DFT results

| Formula | Symmetry | Case | Method | Remark | Result |
|---|---|---|---|---|---|
| rutile SnO2 | P42/mnm | Sb(Sn), in the growth that favours it most, with chemical potentials relative to the elements of -0.57 eV for Sb and -1.69 eV for Sn | r2SCAN with HSE06 band edges | not checked against measurements | defect formation energy of the +1 charge state for E_F at the valence band edge -2.78 eV; formation energy ΔE_f with the Fermi level at the center of the bandgap -1.36 eV |
| the reaction CH3CH(CH2)CH3* → CH3C(CH2)CH3* + H* on Al/Rh-terminated RhAl(110) | - | - | harmonic transition-state theory on RPBE//rev-vdW-DF2 | - | log10(k_1/s⁻¹), forward step, T = 200 °C 7.1; log10(k_1/s⁻¹), forward step, T = 300 °C 8.1; log10(k_1/s⁻¹), forward step, T = 400 °C 8.8; log₁₀(k_−1/s⁻¹), reverse step, per site with θ = 1 for each reacting adsorbate, T = 300 °C 5.9 |
| gas-phase ion-pair formation e⁻ + SiMe(SH) → SiMe⁺ + SH⁻ + e⁻ | - | - | CCSD(T)//ωB97X-D3(BJ) | not checked against measurements | E_th (thermochemical, 0 K) 8.53 eV |
| unpassivated Ru(0001) surface | - | reaction SiMe3(NMe2) → SiMe3* + NMe2* (dissociative adsorption), 1.01 nm² cell | r2SCAN+rVV10 | - | zero-point vibrational energy (ZPVE) correction to the adsorption energy of the reactant before it reacts -0.02 eV; ZPE contribution to the overall reaction energy, from the separated reactants to the product -0.05 eV |
| mono-H-terminated Si(111), one H per top-layer Si | - | etch step (*Si)GeF3 + HF(g) + H2O(g) → *SiH + GeF4(g) + H2O(g) (HF breaking the last Ge-Si back bond, with H2O as the proton's relay), 1.15 nm² cell | ωB97M-V//r2SCAN+rVV10 with a CCSD(T) cluster correction | not checked against measurements | combined adsorption energy of the two reactant molecules before reaction (negative = exothermic) -0.86 eV; reaction energy at infinite separation of both reactants and products 0.29 eV; ΔE from separated reactants to adsorbed products, prior to desorption -0.29 eV; desorption energy (E_des) of both product molecules 0.58 eV |
| gaseous Se(vinyl) | - | name: vinylselenium | r2SCAN-D4//ωB97X-D3(BJ) | not checked against measurements; a ground state's spin is unsure | adiabatic ionization energy (rearranged cation) 8.49 eV |
| amorphous InGaZnO_x (In/Ga/Zn molar ratio 3/1/2) | - | O atom (bonded to 1 In and 2 Ga at 1.81 to 2.21 Å), defect-free, quenched sample 4 | HSE06 on r2SCAN geometries | such values missed their lab check; a learned potential made the glass | ¹⁷O C_Q 5.20 MHz |
| substitutional Ge impurity at a lattice site 5.2 Å beneath the (110) surface of Rh | - | - | r2SCAN+rVV10 on rescaled rev-vdW-DF2 geometries | the same calculation in rev-vdW-DF2 missed its lab check on pure metals | energy to replace one rhodium atom with germanium using the elemental solids as reservoirs -0.88 eV |
| maslovite (BiPtTe) | - | r2SCAN structure | r2SCAN + SOC + Boltzmann transport with a constant mean free path | not checked against measurements; without dispersion, so weakly bound layers or chains may lie too far apart | three-axis average of the transverse orbital MR at a field-mean free path product of 100 T nm 1.9 %; three-axis average of the transverse orbital MR at a field-mean free path product of 1000 T nm 53 %; orbital LMR at B × MFP = 100 T nm (mean of three axes) 0.82 %; orbital LMR at B × MFP = 1000 T nm (mean of three axes) 20 % |
| ordered Hf0.5Zr0.5O2 | Pc | (Al(Hf) + V(O)) complex, polar orthorhombic phase, Hf and Zr in alternate (001) planes, charge -1, on the O site with 2 Hf at 2.13 to 2.25 Å and 2 Zr at 2.13 to 2.26 Å, atom: O with 1 Al at 1.93 Å, 2 Zr at 2.06 to 2.26 Å and 1 Hf at 2.57 Å, 1.9 Å from the defect | PBEsol ΔSCF on r2SCAN geometries | such values missed their lab check | O 1s core-level shift relative to the same site in the perfect crystal -0.51 eV; O 1s XPS chemical shift vs. the mean of all oxygen sites in the defect-free crystal -0.28 eV |
| monoclinic HfO2 | P21/c | Si on Hf's site, charge -1, C1 symmetry, local vibrational mode: the highest of 2, mainly a stretch of O-Si | PBEsol at r2SCAN's lattice | its lab check passed, but had no case like this | wave number within the harmonic approximation 824 cm⁻¹ |
| gaseous YI2(OH) | - | name: hydroxodiiodoyttrium | ωB97M-V//ωB97X-D3(BJ) | not checked against measurements | vertical ionization energy 9.45 eV; adiabatic ionization energy (rearranged cation) 8.72 eV; EA_ad 1.23 eV |
| antipolar Pbca-ZrO2 with 6.25% of the host cations replaced by yttrium and 1.56% of the oxygen sites left vacant to compensate | - | clamped to the polar phase's (001) plane at -1% biaxial strain, in its own lowest orientation, one quasi-random Zr30Y2O63 cell | DFT-r2SCAN | not checked against measurements | shortest cell edge in the pseudocubic setting 5.037 Å; second-longest pseudocubic lattice parameter 5.149 Å; longest pseudocubic lattice parameter 5.243 Å |
| missing Si atom close to the Si4O5N2/Si(001) heterointerface | - | 1.8 Å into the Si from interface 2, at a site bonded to 4 Si | DFT-HSE06 | one site in one model; one charge is only metastable; includes a wider rearrangement of the stack; this method missed its lab check | trap energy E_T − E_V for the +2/0 transition, referenced to the Si valence band -0.15 eV; depth of the (+2/0) transition level below the Si conduction band edge 1.28 eV; +2/0 CTL referenced to the VBM of amorphous Si4O5N2 2.05 eV; (+2/0) charge transition level below the CBM of amorphous Si4O5N2 3.95 eV |
| Cl-covered Ti(0001) (0.8 Cl atoms per nm² on the terrace) | - | etch step *TiCl2 + *Cl → TiCl3(g) (the Ti is an adatom, and takes Cl from the terrace), 1.19 nm² cell | r2SCAN+rVV10 | not checked against measurements; other bonds change too; r2SCAN+rVV10's magnetism here may be an artefact | reaction barrier 0.28 eV; reverse barrier from the adsorbed products 0.17 eV |
| diffusion of V_Ni along the Σ3 (112) symmetric tilt grain boundary with a [1-10] tilt axis in CsCl-type NiAl | - | - | DFT-PBEsol | not checked against measurements; may depend on the cell's width | defect formation energy at the boundary minus that of the same defect in bulk NiAl -0.01 eV |
| a-Si3N4 with 4.3 NH2/nm² and 4.3 NH/nm² | - | surface Si atom (bonded to 5 N; 3.0 Å below the adsorbate-free surface's top heavy atom) beside reacted benzaldehyde (inserted into a surface Si-N bond), coverage 0.86 per nm² | r2SCAN on r2SCAN+rVV10 geometries | one small patch, and a learned potential made the glass; the surface is metastable, as it has a lower form; other products may be lower | ground-state QTAIM charge of Si 3.08 e; atoms-in-molecules (AIM) charge on Si with the core vacancy present and its charge counted 2.92 e |
| tetragonal (P42/nmc) HfO2 with Y on 6.25% of the cation sites and Ta on 6.25% of the cation sites | - | stress-free, one quasi-random Hf28Y2Ta2O64 cell | DFT-PBEsol | not checked against measurements; the tetragonal cell is distorted, and is tetragonal only on average | average ion-clamped dielectric constant ε_∞ 5.18 |
| model 4 of the polar SiO2/4H-SiC interfaces | - | added Cl atom (bonded to 1 C at 1.79 Å; 0.9 Å into the amorphous SiO2 from the interface at the Si face (0001) of 4H-SiC) at a C dangling bond (backed by three C, a C on a Si site of the top layer) with added Cl (charge 0; at the interface at the Si face (0001) of 4H-SiC) in a stack | HSE06 ΔSCF | atoms' shifts narrowly missed their lab check; one small model of the interface | Cl 2p3/2 CEBE (zero at E_V of 4H-SiC, scale calibrated to one measured line) 197.24 eV |
| amorphous InGaZnO4 (cooled at 3 K/ps) | - | O atom (bonded to 2 In and 2 Zn; 3.13 Å from the defect) at an O vacancy holding one H (charge -1; as H on metal; the missing O was bonded to 2 In, 1 Ga and 1 Zn; nearest metals Zn at 1.7 Å, Ga at 1.7 Å, In at 2.0 Å, In at 2.3 Å and Zn at 3.2 Å) | DFT-r2SCAN | such values missed their lab check; a learned potential made the glass; it may ionize in a larger cell; metals trap two of the electrons, and in HSE06 such forms are almost never as stable as charge +1 | ¹⁷O C_Q -2.52 MHz; electric-field-gradient (EFG) asymmetry η 0.59 |
| amorphous Al2O3 with 7.2 OH/nm² | - | reaction [C5H7O2]* + AlMe2(OiPr) → Me* + [C5H7O2]AlMe(OiPr)* (AlMe2(OiPr) = isopropoxodimethylaluminium) at a full inhibitor layer of acetylacetone (enol) (bound by Hacac + OH* → C5H7O2* + H2O; 3.6 per nm²), less one molecule per cell,, 1.11 nm² cell | rev-vdW-DF2//r2SCAN+rVV10 | not checked against measurements; one patch of a glass that a learned potential made; the slab has a lower form | E(adsorbed products) − E(separated reactants) -0.67 eV |
| surface reaction CH3CH2OH(ads) + Cl(ads) → CH3CH2O(ads) + HCl(ads) on Cu(111) | - | - | rev-vdW-DF2 | not checked against measurements | reaction energy E_rxn, non-interacting separate adsorbates 1.03 eV |
| amorphous In-Zn oxide (In:Zn = 5:1) | - | 12 Zn atoms, defect-free, quenched sample 2 | HSE06 on r2SCAN geometries | such values missed their lab check; a learned potential made the glass | avg. ⁶⁷Zn QCC magnitude (C_Q, all sites) 19.7 MHz; mean absolute ⁶⁷Zn C_Q of the 8 ZnO4 sites 20.4 MHz; mean absolute ⁶⁷Zn C_Q of the 4 ZnO5 sites 18.4 MHz |
| amorphous SiO2 with 4.1 OH/nm² | - | reaction O-H* + SiH3Me → O-SiH2Me* + H2 (SiH3Me = methylsilane), 1.45 nm² cell | r2SCAN+rVV10 | one patch of a glass that a learned potential made; the slab has a lower form | r(Si–O) for the bond formed, product structure 1.67 Å; r(H–O) for the bond formed, product structure 0.97 Å |